DFT results

A Zn atom (neighbours O at 1.90, 1.92, 1.93 and 2.14 Å; nearest metal Zn at 2.84 Å; 2.73 Å from the defect) at interstitial H (charge +1; as a hydroxyl; nearest metals Ga at 2.5 Å, Zn at 2.7 Å, In at 2.8 Å, Ga at 3.4 Å and Ga at 3.4 Å) in In-Ga-Zn oxide (amorphous, 1:3:2 metal atomic ratio) was studied in r2SCAN (remark: such values missed their lab check; a learned potential made the glass), where its ⁶⁷Zn quadrupolar coupling constant C_Q equals 29.8 MHz and its η$_{Q}$ equals 0.59.

Within LAK on r2SCAN geometries, a Zn atom (bonded to 5 O; 3.81 Å from the defect) at interstitial H (charge +1; as a hydroxyl; nearest metals Ga at 2.4 Å, Zn at 2.4 Å, Zn at 2.6 Å, Ga at 3.2 Å and Zn at 3.4 Å) in In-Ga-Zn oxide (amorphous, 1:3:6 metal atomic ratio) (remark: such values missed their lab check; a learned potential made the glass) is found to have a ⁶⁷Zn quadrupolar coupling constant C_Q of -26.5 MHz.

Within r2SCAN, a Zn atom (bonded to 5 O at 1.96 to 2.15 Å) in amorphous In-Ga-Zn oxide (In:Ga:Zn = 4:2:3) (defect-free, quenched sample 6) (remark: such values missed their lab check; a learned potential made the glass) is found to have a ⁶⁷Zn quadrupolar coupling constant C_Q of 25.4 MHz and a η$_{Q}$ of 0.44.

Within HSE06 on r2SCAN geometries, a Zn atom (neighbours O at 1.95, 2.00 and 2.01 Å; H at 1.65 Å; nearest metal Zn at 3.02 Å; 1.65 Å from the defect) at an O vacancy holding one H (charge -1; as H on metal; the missing O was bonded to 1 In, 1 Ga and 2 Zn; nearest metals In at 1.8 Å, Zn at 2.0 Å, Zn at 2.3 Å, Ga at 2.7 Å and Ga at 3.5 Å) in In-Ga-Zn oxide (amorphous, 2:1:1 metal atomic ratio) (remark: such values missed their lab check; a learned potential made the glass; it may ionize in a larger cell; metals trap two of the electrons, and in HSE06 such forms are almost never as stable as charge +1) is found to have a ⁶⁷Zn quadrupolar coupling constant C_Q of 20.0 MHz and a η$_{Q}$ of 0.69.

Within HSE06 on r2SCAN geometries, a Zn atom (bonded to 4 O at 1.85 to 2.03 Å) in amorphous GaZnO_x (Ga/Zn = 1/5) (defect-free quenched configuration #1) (remark: such values missed their lab check; a learned potential made the glass) is found to have a ⁶⁷Zn quadrupolar coupling constant C_Q of -25.0 MHz.

Within HSE06 on r2SCAN geometries, a Zn atom (bonded to 4 O at 1.86 to 2.12 Å) in amorphous InGaZnO$_{4}$ with a low mass density of 5.24 g cm⁻³ (defect-free quenched configuration #3) (remark: such values missed their lab check; a learned potential made the glass) is found to have a ⁶⁷Zn quadrupolar coupling constant C_Q of 26.6 MHz.

Within LAK on r2SCAN geometries, a Zn atom (bonded to 5 O; to 4 O without the defect; 3.66 Å from the defect) at an O vacancy holding one H (charge -1; as H on metal; the missing O was bonded to 1 Ga and 3 Zn; nearest metals Ga at 1.7 Å, Zn at 2.0 Å, Zn at 2.5 Å, Zn at 2.6 Å and Zn at 3.3 Å) in In-Ga-Zn oxide (amorphous, 1:1:4 metal atomic ratio) (remark: such values missed their lab check; a learned potential made the glass; it may ionize in a larger cell; metals trap two of the electrons, and in HSE06 such forms are almost never as stable as charge +1; includes a lasting rearrangement of the glass) is found to have a ⁶⁷Zn quadrupolar coupling constant C_Q of 16.5 MHz.

A Zn atom (bonded to 4 O; 3.04 Å from the defect) at an O vacancy holding two H (charge 0; as two H on metals; the missing O was bonded to 4 In; nearest metals In at 2.1 Å, In at 2.2 Å, In at 2.2 Å, In at 2.3 Å and Zn at 3.5 Å) in amorphous InZnO_x (In/Zn = 1/1) was studied in LAK on r2SCAN geometries (remark: such values missed their lab check; a learned potential made the glass), where its ⁶⁷Zn quadrupolar coupling constant C_Q equals 24.5 MHz.

A Zn atom (bonded to 4 O at 1.94 to 2.00 Å) in In-Ga-Zn oxide (amorphous, 2:1:3 metal atomic ratio) (defect-free quenched configuration #1) was studied in r2SCAN (remark: such values missed their lab check; a learned potential made the glass), where its ⁶⁷Zn quadrupolar coupling constant C_Q equals 20.9 MHz and its η$_{Q}$ equals 0.14.

Within r2SCAN with semicore states, a Zn atom (bonded to 4 O at 1.95 to 2.06 Å) in amorphous InZnO_x (In/Zn = 1/5) (defect-free quenched configuration #2) (remark: such values missed their lab check; a learned potential made the glass) is found to have a ⁶⁷Zn quadrupolar coupling constant C_Q of 9.9 MHz.

A Zn atom (bonded to 4 O; 2.72 Å from the defect) at an O vacancy (charge +2; the missing O was bonded to 2 In and 2 Zn; nearest metals In at 2.4 Å, Zn at 2.7 Å, In at 2.8 Å, Zn at 3.2 Å and In at 3.6 Å) in In-Ga-Zn oxide (amorphous, 2:1:2 metal atomic ratio) was studied in LAK on r2SCAN geometries (remark: such values missed their lab check; a learned potential made the glass; includes a lasting rearrangement of the glass), where its ⁶⁷Zn quadrupolar coupling constant C_Q equals -33.7 MHz.

Within r2SCAN, a Zn atom (bonded to 5 O; 3.56 Å from the defect) at an O vacancy (charge 0; the missing O was bonded to 1 In, 2 Ga and 1 Zn; nearest metals Ga at 1.6 Å, In at 1.7 Å, Ga at 2.1 Å, Zn at 2.5 Å and Zn at 3.6 Å) in In-Ga-Zn oxide (amorphous, 1:2:1 metal atomic ratio) (remark: such values missed their lab check; a learned potential made the glass) is found to have a ⁶⁷Zn quadrupolar coupling constant C_Q of -27.9 MHz and a η$_{Q}$ of 0.69.